First-principles data

Mg₂PCl (P3m1), (112̄0) surface, 11.9 Å film by TPSS => electron affinity (EA) 3.25 eV
HgZn₃S₄ (mercury zinc sulfide) (Cm), (010) surface, 5.9 Å film by DFT-PBE => electron affinity (EA) 3.99 eV
1T-HfS2 (P-3m1), sheet, 2 layers by DFT (LDA) => electron affinity (EA) 5.46 eV
In5As4Sb (I-4m2), (100) surface, 8.8 Å film by DFT-r2SCAN => electron affinity (EA) 3.94 eV
AlB₅N₆ (Cm), freestanding sheet, 1 layer by HSE06@PBE (remark: doubtful) => electron affinity (EA) 1.73 eV
Al₆As₄SbP (Cm), (010) surface, 6.1 Å film by DFT-PBE => electron affinity (EA) 5.03 eV
SnSi₃C₂Ge₂ (P3m1), (112̄0) surface, 9.1 Å film by DFT-PBE => electron affinity (EA) 4.37 eV
Ga4AlP2As3 (I-4m2), (100) surface, 3.9 Å film by DFT-PBEsol => electron affinity (EA) 3.81 eV
B1 magnesium monosulfide, (001) surface, 12.9 Å film by HSE06@PBE => electron affinity (EA) 2.33 eV
gallium monoselenide (GaSe) (P6̄m2), freestanding sheet, 2 layers by DFT (LDA) => electron affinity (EA) 4.37 eV [expt.: GaSe (phase not stated): electron affinity = 3.35 eV]
BC8 elemental silicon, (110) surface, 4.7 Å film, hydrogen-capped by DFT-r2SCAN => electron affinity (EA) 2.84 eV
HgPSe₃ (C2/c), freestanding sheet, 1 layer by HSE06@PBE => electron affinity (EA) 3.97 eV